- ScAuZnAl (F-43m): PBEsol+SOC formation energy -0.6 eV atom⁻¹
- MgHgZn2Se4 (P-4m2): HSE06 average volume per atom 25 Å³ per atom